DFT results

DFT (r2SCAN) gives the (131) surface of YNiSi2 [Cmcm] (no spin) a work function of 4.04 eV.
DFT (r2SCAN) gives the (100) surface of Sn4Sb [I41/a] a work function of 4.47 eV.
DFT (r2SCAN) predicts that rhombohedral Al1 Co4 Mn2 Si1(11$\bar{2}$0) surface [R$\bar{3}$m, #166] has a work function of 4.81 eV.
r²SCAN+rVV10 predicts that orthorhombic As1 Bi2(051) surface [Imma, #74] has a work function of 4.02 eV.
DFT (r2SCAN) gives the (201) surface of MoTc4Si3 [Cmcm] a work function of 4.56 eV.
DFT (r2SCAN) predicts that monoclinic Al1 Sr2(401) surface [C2/m, #12] has a work function of 2.43 eV.
DFT (r2SCAN) gives the (11-20) surface of MnNi4Al2Ge [R-3m] a work function of 4.71 eV.
DFT (r2SCAN) predicts that rhombohedral Ge1 Os3 Sc2(0001) surface [R$\bar{3}$m, #166] has a work function of 3.29 eV.
DFT (r2SCAN) gives tetragonal Er1 Ru4 Ta1 Zr2(112) surface [P4/mmm, #123] a work function of 4.09 eV.
r²SCAN+rVV10 gives the (10-14) surface of BiInTe2 [R-3m] a work function of 4.04 eV.
DFT (r2SCAN) gives orthorhombic C1 Ga1 Nb3(011) surface [Cmcm, #63] a work function of 3.95 eV.
DFT (r2SCAN) predicts that hexagonal Ga3 Tb1(20$\bar{2}$1) surface [P6$_{3}$/mmc, #194] has a work function of 4.06 eV.
DFT (r2SCAN) gives hexagonal Co3 Ge2 Mn3 Si1(10$\bar{1}$0) surface [P$\bar{6}$2m, #189] a work function of 4.20 eV.
DFT (r2SCAN) gives cubic Nb1 Re1 Te1(110) surface [F$\bar{4}$3m, #216] a work function of 3.87 eV.
DFT (r2SCAN) predicts that the (001) surface of ScZrN2 [P4/nmm] has a work function of 1.76 eV.
DFT (r2SCAN) predicts that the (201) surface of Ta6PtAl [Pm-3] has a work function of 4.28 eV.
DFT (r2SCAN) predicts that hexagonal B8 Hf3 Li1(0001) surface [P6/mmm, #191] has a work function of 2.76 eV.
DFT (r2SCAN) predicts that the (311) surface of C15 HfCo2 [Fd-3m] has a work function of 4.24 eV.
DFT (r2SCAN) predicts that monoclinic Cu1 Pd3 Zn5(13$\bar{2}$) surface [C2/m, #12] has a work function of 4.71 eV.
r²SCAN+rVV10 gives the (101) surface of TaOsAs [Pnma] a work function of 4.32 eV.
DFT (PBEsol) gives orthorhombic Ru1 Y1 Zr1(001) surface [Pnma, #62] a work function of 3.11 eV.
DFT (r2SCAN) gives orthorhombic B2 N1 Ti1 V2(001) surface [Pmmn, #59] a work function of 3.30 eV.
r²SCAN+rVV10 gives trigonal Mo5 Ru1(20$\bar{2}$1) surface [P$\bar{3}$m1, #164] a work function of 4.03 eV.
r²SCAN+rVV10 gives trigonal Sb1 Sn2(12$\bar{3}$1) surface [P$\bar{3}$m1, #164] a work function of 4.33 eV.
DFT (r2SCAN) predicts that tetragonal Ag2 Ge2 Nd1(114) surface [I4/mmm, #139] has a work function of 3.88 eV.
DFT (PBEsol) predicts that orthorhombic Ga6 Rh1(001) surface [Ccce, #68] has a work function of 4.45 eV.
DFT (r2SCAN) predicts that rhombohedral Re1 Ti2 Zr6(12$\bar{3}$2) surface [R$\bar{3}$, #148] has a work function of 3.29 eV.
DFT (r2SCAN) predicts that the (11-21) surface of LaPd2Cd3 [P6/mmm] has a work function of 3.60 eV.
DFT (r2SCAN) gives tetragonal Al1 La2 O4(102) surface [I4/mmm, #139] a work function of 2.60 eV.
DFT (r2SCAN) gives orthorhombic B1 Mo2(013) surface [Fddd, #70] a work function of 4.68 eV.
Measurements on Ag (phase not stated) find a work function of 4.1 eV (adjusted value, contact potential). DFT (r2SCAN) predicts that hcp Ag(0001) surface [P6$_{3}$/mmc, #194] has a work function of 4.36 eV.
Measurements on Co (P63/mmc) find a work function of 5 eV (approximate mid-value of reported values). DFT (r2SCAN) gives α-Co(10$\bar{1}$0) surface [P6$_{3}$/mmc, #194] a work function of 4.74 eV.